Computed values

Formula; Space group; System; Functional; Remark; Result
an As vacancy near the interface of Al2O3 on Ga-terminated GaAs(001); -; 7.6 Å into the GaAs from interface 1, the upper cation-terminated (001) face of GaAs against Al2O3, at a site bonded to 4 Ga; HISS; "one site in one model; a metastable level in HSE06; the defect moves or rebonds away from this site; not converged with the cell's size; the same calculation in HSE06 missed its lab check"; "(-1/-2) charge transition level above the VBM of GaAs 1.39 eV; (-2/-3) charge transition level above the VBM of GaAs 0.67 eV"
Al3Ir; P6_3/mmc, No. 194; self-supporting film (orientation (0001), thickness 0.77 nm), 6 atomic layers thick, Al outermost and Al/Ir second on each side, 1.32 Å apart before relaxation, current in the [1-100] direction at 300 K; PBEsol on rescaled r2SCAN geometries; not checked against measurements; "width-normalized ballistic conductance 5.54 G₀/nm; ballistic conductance per unit cross-sectional area 0.555 ×10¹⁵ S/m²; ballistic conductance per unit area normalised by its bulk value 2.10; conductivity relative to bulk at the same constant relaxation time 2.16; relative contribution of the higher-conductance spin channel to the ballistic conductance 50 %"
pristine copper (111) substrate; -; "C atom (in a molecule with no bond to the surface; bonded to 3 H and C) of intact adsorbed Si(nPr)Cl3, 1.14 nm⁻² coverage"; r2SCAN ΔSCF on r2SCAN+rVV10 geometries; "its lab check passed, but had no case like this; at best metastable, as a reacted form is lower"; C 1s core-level binding energy relative to E_F (calibrated against one experimental peak) 284.51 eV
pristine Ru(0001) slab; -; band of the symmetric C-H stretch of CH2 bonded to C and three Ru (one mode per cell) at the reacting site after the step ZnEt2 → ZnEt* + Et*, lateral cell size 1.0 nm²; PBEsol; the product may have lower forms; avg. bond length (stretching bonds) 1.186 Å
fluorinated (001)-oriented m-HfO2 slab with 7.6 bridge-bonded F atoms per nm²; -; F atom (bonded to C, and to Hf of the surface) of intact adsorbed hexafluoroacetylacetone (enol), 0.95 nm⁻² coverage; r2SCAN on r2SCAN+rVV10 geometries; "one of several forms of this termination; the surface is metastable, as it has a lower form; at best metastable, as a reacted form is lower"; "ground-state Bader charge of F -0.66 e; final-state partial charge on F from Bader analysis, including the charge of the core hole 0.04 e; Bader electron gain ΔN of the adsorbate in response to core ionization (overestimates the transferred charge) 0.12"
gaseous ZrBr2; -; name: zirconium dibromide; binary-encounter-Bethe (BEB) theory on G0W0 levels//ωB97X-D3(BJ); not checked against measurements; "total electron ionization cross section at 50 eV 14.2 Å²; total electron ionization cross section at 70 eV 14.2 Å²; total electron ionization cross section at 100 eV 13.2 Å²; total electron ionization cross section at 200 eV 9.80 Å²; total electron ionization cross section at 500 eV 5.48 Å²; total electron ionization cross section at 1000 eV 3.26 Å²"
pristine NiAl(110); -; O atom (bonded to W, and to Al of the surface) of intact adsorbed WOCl4, 1.08 nm⁻² coverage; r2SCAN+rVV10; partly dissociated, with a bond stretched by over 18%; "O–W bond length 1.76 Å; oxygen–aluminum bond distance to the surface 1.92 Å; Δz above the uppermost heavy atom of the adsorbate-free surface 2.0 Å"
hydroxylated monoclinic ZrO2 (-111) facet with 4.5 μ-OH groups per nm²; -; "C atom (bonded to 3 H and Al; C-Al 1.98 Å) of intact adsorbed AlMe2(OiPr), 0.75 nm⁻² coverage"; r2SCAN ΔSCF on r2SCAN+rVV10 geometries; "its lab check passed, but had no case like this; a bond of the surface opens"; C 1s BE (vs. E_vac of the adsorbate-free surface, one-point calibration to experiment) 287.91 eV
Si (elemental silicon); -; (Pt(Si) + Se(Si)) complex, charge +1, spin 1/2, about C1 symmetry, nucleus: Se with 3 Si at 2.43 Å and 1 Pt at 2.52 Å, part of the defect, 2.52 Å from the atom with the most spin; PBEsol on HSE06 geometries; "sensitive to the k-mesh; rough, as it's sensitive to the k-mesh; the isotropic part lacks core polarization; in a test radical the isotropic part was over 25% off the all-electron value"; "isotropic ⁷⁷Se hyperfine coupling constant 379 MHz; ⁷⁷Se dipolar hyperfine constant T (A∥ = A_iso + 2T) 3.38 MHz"
InGaZnO4 (indium gallium zinc oxide); -; O primary knock-on atom (PKA), layered, Ga/Zn ordering, b < a < c, PKA with 1 Ga and 3 In nearest neighbours, 182 atoms at 0 K, fired in the [1 -0.25 -0.31] direction, 65° from the closest bond, track passing 0.7 Å from the O atom 4.5 Å ahead, one simulation of a 13.1 eV kick; r2SCAN molecular dynamics; may be off, as a trajectory didn't conserve energy well; "t(E_pot,max) 96.4 fs; PKA displacement at the potential energy maximum 3.76 Å; d_min(Ga–Ga) reached in the cell 2.95 Å; d_min(Ga–In) reached in the cell 3.21 Å; d_min(Ga–O) reached in the cell 1.69 Å; d_min(Ga–Zn) reached in the cell 2.92 Å"
bixbyite indium sesquioxide; -; (Ga(In) + V(In)) complex, at In sites with 6 O neighbors (average 2.19 Å) and 6 O neighbors (average 2.19 Å), spin moment 3 μB in the +2 charge state and 2 μB in the +1 charge state; HISS; "the same atoms are lower as another defect; such values missed their lab check"; vertical emission energy for radiative electron capture at charge state +2 1.17 eV
amorphous phase of Ru24W36N40; -; melt-and-quench structure, atoms held fixed; LDA + Kubo-Greenwood on PBEsol geometries; "the same calculation in r2SCAN missed its lab check on glasses; a learned potential made the glass"; residual electrical resistivity 223 micro-ohm cm